First-principles data

r²SCAN predicts that Al5PdNiCa (Imm2) has a Ni NQCC (absolute value) of 4.86 MHz, a highest ν_NQR(Ni) of 2.43 MHz, an electric field gradient Vzz at Pd of -1.31 ×10²¹ V/m², a ηQ(Pd) of 0.91, a Pd NQCC (absolute value) of 20.9 MHz and a highest ν_NQR(Pd) of 5.62 MHz.